Computed values

With HISS, we obtain for an interstitially incorporated O2 molecule in underdense amorphous InGaZnO4 (density 5.24 g cm⁻³) (EF = E_CBM, with respect to O2(g), site bordering a void, geometry at charge 0: spin-triplet O2, both O atoms without metal bonds) (remark: a learned potential made the glass; not checked against measurements, and a related check on crystals missed; without dispersion; one site in one model) a formation energy of the defect in the 0 charge state of 0.01 eV, a formation energy of the defect in the -1 charge state of -0.66 eV and a formation energy of the defect in the -2 charge state of -1.27 eV.
Calculations on OH adsorbed on α-cristobalite SiO2(101) with 2.4 OSiMe3 and 2.4 OH per nm² (0.61 intact molecules per nm²) with r²SCAN+rVV10 (remark: one of several forms of this termination; at best metastable, as a reacted form is lower in r2SCAN+rVV10) yield an E_def,surf of 0.09 eV, a distortion energy of the adsorbate, E_dist,ads of 0.00 eV, an adsorbate-surface interaction energy E_int at the adsorbed geometry of -0.77 eV, a nonlocal correlation contribution to the adsorption energy (dispersion) of -0.13 eV, an adsorption-induced change in zero-point energy of 0.09 eV and a highest harmonic wavenumber of the adsorbate of 3498 cm-1.